Simulation summary

cleavage of oxygen from surface-bound HCHO, with CH2 and O both staying adsorbed, on tetragonal WSi2(112) terminated by silicon | rev-vdW-DF2 (remark: this method missed its lab check; the surface itself rearranges) | activation barrier from the adsorbed reactant 0.81 eV | energy of the transition state relative to the gas-phase reactant -1.06 eV
IrSi (space group Pnma), (201) surface, outer planes as cut: Si/Si/Ir/IrSi at depths of 0.0/0.4/0.7/0.9 Å, axes: 5.6 × 3.3 × 6.3 Å | optB88-vdW//rev-vdW-DF2 (remark: not checked against measurements) | surface energy (at mid-range chemical potentials) 2.4 J/m2
bare Pt(111), reaction MoO2Cl2 → MoO2Cl* + Cl* at a full inhibitor layer of ethanol (bound by EtOH → C2H5O* + ½ H2; 4.2 per nm²), 1.67 nm² cell | r²SCAN+rVV10 (remark: not checked against measurements; the inhibitors move aside, over an unknown barrier; the reference layer relaxed to a lower form; the top may be a constrained point on the way into the layer) | transition-state energy (relative to the separated reactants) -0.18 eV | shift of the transition-state energy by the inhibitor (inhibited less uninhibited surface, each at its best site) 1.41 eV
TiN(111), with a full layer of O in the places of the next N, and H on one O in three, reaction O-H* + Si(nPr)(OMe)3 → O-Si(nPr)(OMe)2* + MeOH (Si(nPr)(OMe)3 = trimethoxy(propyl)silane), 0.93 nm² cell | r²SCAN+rVV10 | H-O distance at the transition state (a bond that the reaction forms) 1.41 Å | Si-O distance at the transition state (a bond that the reaction forms) 2.06 Å | O-H distance at the transition state (a bond that the reaction breaks) 1.03 Å | Si-O distance at the transition state (a bond that the reaction breaks) 1.71 Å | lower bound on the transition state's imaginary frequency 83 cm-1 | zero-point correction to the transition-state energy (relative to the separated reactants) 0.03 eV